Computed values

diamond cubic Si (space group Fd-3m), Au on Si's site next to N on Si's site, charge 0, spin 1, about C3v symmetry, nucleus: Si with 4 Si at 2.35 to 2.36 Å, 5.92 Å from the atom with the most spin, mean of 6 alike
functional: HSE06 hybrid DFT
remark: the ground state is unsure; the isotropic part lacks core polarization
²⁹Si HFC Axx (principal value of smallest magnitude): -9.14 MHz
²⁹Si hyperfine parameter A2 (principal values ordered by magnitude): -9.47 MHz
largest-magnitude principal value of the ²⁹Si hyperfine tensor: -15.9 MHz